First-principles data

Compound & System & Theory & R(Zn-As) in the transition-state geometry, new bond [Å] & R(C-Ga) in the transition-state geometry, new bond [Å] & R(Zn-C) in the transition-state geometry, bond broken [Å] & Lower bound on the imaginary frequency of the transition state [1/cm] \\
\hline
GaAs(110) clean surface & reaction Zn(CH3)2(g) → ZnCH3* + CH3* (dissociative adsorption; ZnCH3 goes to the As atom and CH3 to the Ga atom) at two top atoms that face each other across a trough (bare Ga and bare As), 1.35 nm² cell & r²SCAN+rVV10 & 2.72 & 2.24 & 2.06 & 181 \\